DFT results

We ran r2SCAN+U on K2PbUCl8 (P2/m) and found that its formation energy from the elements is -1.9 eV/atom.
We ran DFT (r2SCAN) on NiAu3As8 (R-3) and found that its formation energy from the elements is -0.1 eV/atom.